DFT results

## m-HfO2, pair made of titanium replacing hafnium and barium replacing hafnium, charge -3, spin 1/2, about C1 symmetry, nucleus: Hf with 7 O at 2.01 to 2.26 Å, 3.84 Å from the atom with the most spin
HSE06 results
local spin population from Voronoi analysis: 0.004 electrons
integrated d spin density inside the atomic PAW sphere: 0.005 electrons